First-principles data

With DFT (r2SCAN), we obtain for tetragonal SrPd3P [#129] an energy released upon reaction with solid S of 2.73 eV per atom.

With DFT (r2SCAN), we obtain for tetragonal FePdPt [#123] an energy released upon reaction with solid S of 0.83 eV per atom.

Calculations on Pd3P [Pnma] with DFT (r2SCAN) yield an energy released upon reaction with solid S of 0.46 eV per atom.

Calculations on tetragonal Pd5AgP [#123] with DFT (r2SCAN) yield an energy released upon reaction with solid S of 0.84 eV per atom.